Simulation summary

Compound  Case  Method  Remark  Result
gaseous SiH2(PMe3)  name: dihydrido(trimethylphosphine)silicon  ωB97M-V//ωB97X-D3(BJ)  -  cation relaxation energy (E_relaxed − E_neutral geometry) -0.69 eV
gaseous MnCl(CO)2  name: dicarbonylchloromanganese  ωB97M-V//ωB97X-D3(BJ)  -  cation relaxation energy (E_relaxed − E_neutral geometry) -0.56 eV
gaseous ReBr2  name: rhenium dibromide  ωB97M-V//ωB97X-D3(BJ)  -  cation relaxation energy (E_relaxed − E_neutral geometry) -0.53 eV; E(anion//anion) − E(anion//neutral) -0.02 eV
gaseous RhClBr  name: bromochlororhodium  ωB97M-V//ωB97X-D3(BJ)  a ground state's spin is unsure  cation relaxation energy (E_relaxed − E_neutral geometry) -0.18 eV
gaseous SnEt4  name: tetraethyltin  ωB97M-V//ωB97X-D3(BJ)  -  cation relaxation energy (E_relaxed − E_neutral geometry) -0.93 eV
gaseous Ru(CO)4(OH2)  name: aquatetracarbonylruthenium  ωB97M-V//ωB97X-D3(BJ)  -  cation relaxation energy (E_relaxed − E_neutral geometry) -1.09 eV; anion relaxation energy, E(relaxed) − E(at neutral geometry), for an anion in loosely bound fragments -1.01 eV
gaseous tBu  name: tert-butyl radical  ωB97M-V//ωB97X-D3(BJ)  -  cation relaxation energy (E_relaxed − E_neutral geometry) -0.40 eV
gaseous InH2(NEt2)  name: (diethylamido)dihydridoindium  ωB97M-V//ωB97X-D3(BJ)  -  cation relaxation energy (E_relaxed − E_neutral geometry) -0.56 eV
gaseous GaH2I  name: dihydridoiodogallium  ωB97M-V//ωB97X-D3(BJ)  -  cation relaxation energy (E_relaxed − E_neutral geometry) -0.26 eV; E(anion//anion) − E(anion//neutral) -0.55 eV
gaseous LaCl3(OH2)  name: aquatrichlorolanthanum  ωB97M-V//ωB97X-D3(BJ)  -  cation relaxation energy (E_relaxed − E_neutral geometry) -1.21 eV; E(anion//anion) − E(anion//neutral) -0.41 eV
gaseous Si(NMe2)3  name: tris(dimethylamido)silicon  ωB97M-V//ωB97X-D3(BJ)  -  cation relaxation energy (E_relaxed − E_neutral geometry) -1.39 eV; E(anion//anion) − E(anion//neutral) -0.94 eV
gaseous IrH(PF3)3  name: hydridotris(trifluorophosphine)iridium  ωB97M-V//ωB97X-D3(BJ)  -  cation relaxation energy (E_relaxed − E_neutral geometry) -0.67 eV; E(anion//anion) − E(anion//neutral) -0.84 eV
gaseous Al(OEt)3  name: triethoxoaluminium  ωB97M-V//ωB97X-D3(BJ)  -  cation relaxation energy (E_relaxed − E_neutral geometry) -0.70 eV
gaseous SnCl2(OH)2  name: dichlorodihydroxotin  ωB97M-V//ωB97X-D3(BJ)  -  cation relaxation energy (E_relaxed − E_neutral geometry) -1.12 eV; E(anion//anion) − E(anion//neutral) -1.35 eV
gaseous n-C3F7OCH3  name: heptafluoropropyl methyl ether  ωB97M-V//ωB97X-D3(BJ)  -  cation relaxation energy, E(relaxed) − E(at neutral geometry), for a cation in loosely bound fragments -1.16 eV
gaseous BCl2(NMe2)  name: dichloro(dimethylamino)borane  ωB97M-V//ωB97X-D3(BJ)  -  cation relaxation energy (E_relaxed − E_neutral geometry) -0.41 eV
gaseous RuClBr  name: bromochlororuthenium  ωB97M-V//ωB97X-D3(BJ)  -  cation relaxation energy (E_relaxed − E_neutral geometry) -0.39 eV; E(anion//anion) − E(anion//neutral) -0.08 eV
gaseous N2H  name: diazenyl radical  ωB97M-V//ωB97X-D3(BJ)  the neutral has a lower form  cation relaxation energy (E_relaxed − E_neutral geometry) -1.18 eV
gaseous triazole  name: 1,2,4-triazole  ωB97M-V//ωB97X-D3(BJ)  -  cation relaxation energy (E_relaxed − E_neutral geometry) -0.40 eV
gaseous SiH2(NCO)  name: dihydrido(isocyanato)silicon  ωB97M-V//ωB97X-D3(BJ)  -  cation relaxation energy (E_relaxed − E_neutral geometry) -1.04 eV; E(anion//anion) − E(anion//neutral) -0.65 eV
gaseous GaCl3(PH3)  name: trichloro(phosphine)gallium  ωB97M-V//ωB97X-D3(BJ)  DFT may falsely share the charge between the ion's pieces  cation relaxation energy, E(relaxed) − E(at neutral geometry), for a cation in loosely bound fragments -1.14 eV
gaseous Mg(SiH3)2  name: bis(silyl)magnesium  ωB97M-V//ωB97X-D3(BJ)  -  cation relaxation energy (E_relaxed − E_neutral geometry) -0.50 eV; E(anion//anion) − E(anion//neutral) -0.62 eV
gaseous CuF(vtms)  name: fluoro(vinyltrimethylsilane)copper  ωB97M-V//ωB97X-D3(BJ)  -  E(cation, rearranged minimum) − E(cation, neutral geometry) -0.52 eV; E(anion//anion) − E(anion//neutral) -0.40 eV
gaseous As(SiMe3)Cl2  name: dichloro(trimethylsilyl)arsine  ωB97M-V//ωB97X-D3(BJ)  -  cation relaxation energy (E_relaxed − E_neutral geometry) -0.53 eV